First-principles data

r²SCAN+D3(BJ) run on HfZrVS6 [Cm], sheet, 2 layers finished: maximum site-projected spin moment = 1.081 μ_B
r²SCAN+D3(BJ)-ATM run on Ti2PdN [P63/mmc], (11-20) surface, 4.4 Å film finished: average DOS within approximately ±0.2 eV of the Fermi level = 0.755 states/eV per atom
DFT-PBEsol run on ordered Sc0.5In0.5N [P3m1, trigonal], (11-20) facet, 8.9 Å thick film finished: calculated energy gap = 0.92 eV
rev-vdW-DF2 run on Sc10Sn3Sb3 [P-62m, hexagonal], neutral antimony vacancy defect (Vac(Sb)), 32-atom supercell, referenced to the pure elements (remark: doubtful: it includes the strain energy of another functional's geometry) finished: defect formation energy = 4.00 eV
r²SCAN+rVV10 run on delafossite CuInO2 [R-3m], S substituting for O, 1 in 14 finished: substitution energy E_sub = 2.40 eV
PET-MAD-S 1.6 (machine-learned potential) run on CdHg2SeTe2 [Cmc2_1, orthorhombic] finished: bulk elastic modulus = 41 GPa
r²SCAN+D3(BJ) run on VMo2TaS8 [Pmm2, orthorhombic], neutral molybdenum vacancy defect (Va(Mo)) (site 2 of 2), 24-atom simulation cell (remark: doubtful: the cell, or its vacuum, may be too small for this result) finished: average outward displacement of the defect's nearest neighbors = 0.119 Å, maximum host-atom displacement Δr_max = 0.649 Å
rVV10 run on Mo3SnS7Te [P3m1, trigonal], antimony replacing molybdenum (Sb(Mo)) (site 1 of 3), x_Sb = 8.33% finished: average DOS within approximately ±0.4 eV of the Fermi level = 0.175 states/eV per atom
DFT-r2SCAN run on Zr5SnGe2 [Fmmm], Zn substituting for Sn, 1 in 4 finished: substitution energy E_sub = 1.60 eV
DFT-r2SCAN run on SrNi4Ga2 [I4/mcm, tetragonal], (101) facet, 5.2 Å thick film finished: average DOS within approximately ±0.2 eV of the Fermi level = 0.785 states/eV per atom
DFT-r2SCAN run on ordered SnAs0.8P0.2 [I4/mmm, tetragonal], (100) facet, 4.0 Å thick film finished: surface energy σ = 0.36 J/m²
DFT-r2SCAN run on CaAu10Ag2 [P-1, triclinic], zinc replacing silver (Zn(Ag)), sublattice concentration 1/4 finished: substitution energy E_sub = -0.61 eV